Computed values

formula & space group & case & theory & remark & result & observed \\
\hline
ZrSnS2Se2 & - & freestanding sheet, strained +1.5% along both in-plane axes & SCAN & doubtful & ionization potential 6.29 eV & - \\
IrRhAl2 & P4/mmm & (001) in-plane biaxial strain of +2%, no out-of-plane cell relaxation & PET-OMat-S (machine-learned potential) & - & energy relative to the unstrained cell 15.12 meV/atom; mean in-plane stress, positive in tension 8.524 GPa & - \\
NaVO2S & P4/mmm & - & PET-OMat-S (machine-learned potential) & - & lowest optical phonon at the zone centre (negative if imaginary) -396.0 cm⁻¹ & - \\
Ge & - & - & SevenNet-0 (machine-learned potential) & - & Vickers hardness (empirical estimate) 1.736 GPa; longitudinal speed of sound in a polycrystal 3.396 km/s; transverse speed of sound in a polycrystal 1.505 km/s; elastic Debye temperature 175.9 K & microindentation hardness 800 kgf/mm² (single crystal), longitudinal speed of sound 5.18 km/s (293 K), transverse speed of sound 3.207 km/s (cubic, 0 K), Debye temperature 370 K (diamond) \\
Nb2CAl MAX phase & - & - & SevenNet-0 (machine-learned potential) & - & lowest optical phonon at the zone centre (negative if imaginary) 50.91 cm⁻¹ & - \\
GeSSe & - & freestanding sheet & DFT-PBEsol & - & mean distance to the nearest neighbour 2.464 Å; height between the outermost atoms 2.904 Å; lattice constant a 3.479 Å; mean distance from the Ge site to its 6 nearest neighbours 2.479 Å & - \\
Cu2NiSn & Cmcm & (001) biaxial strain, ε = +0.5% & DFT-PBEsol & - & density of states within about 0.2 eV of the Fermi level 0.463 states/eV per atom & - \\
YSc2AlN4 & Cccm & - & DFT (LDA) & doubtful: it includes the strain energy of another functional's geometry & energy relative to the I4/mmm order 23.30 meV/atom & - \\
Be3ZnO4 & Amm2 & - & SevenNet-0 (machine-learned potential) & - & lowest optical phonon at the zone centre (negative if imaginary) 100.5 cm⁻¹ & - \\
Ga4TeSSe2 & - & sheet & HSE06@PBE & - & calculated band gap 2.23 eV & - \\
PbAl2ZrO6 & R32 & - & DFT-PBE & - & volume 10.8 Å³ per atom & - \\
rutile CrO2 & P42/mnm & - & DFT-PBEsol & - & density of states within about 0.2 eV of the Fermi level 0.258 states/eV per atom; spin polarisation near the Fermi level 100 %; largest spin moment on one atom 1.717 μB & - \\
LiAgTa2O6 & R3 & - & DFT-PBEsol & without LO-TO splitting & highest zone-center phonon frequency 903 cm⁻¹ & - \\
Sc2Ge2S5 & P-3m1 & - & GLLB-SC & - & mean electron effective mass 0.41 electron masses & - \\
NaLuO2 & I4_1/amd & (001) biaxial strain, ε = +2.25% & HSE06@PBE & - & calculated smallest direct gap 5.700 eV & - \\
ZrMo2HfSi4 & Pmm2 & external pressure of 4 GPa & WC & - & density of states within about 0.2 eV of the Fermi level 0.398 states/eV per atom & - \\